DFT results

A mercury atom occupying a hafnium lattice site in monoclinic hafnium oxide (P21/c) (net spin moment: 1 μB for charge -3, 0 μB for charge -4, metastable defect configuration for charge -3) was studied in HISS + one-dimensional multiphonon theory with HSE06 coupling (remark: one charge is never the lowest (negative U); it has rearranged away from the named sites; the repulsion is overstated; such values missed their lab check badly, and real capture can be far faster), where its direct nonradiative multiphonon electron capture cross section at T = 300 K, initial charge state -3 equals 4.7e-21 cm².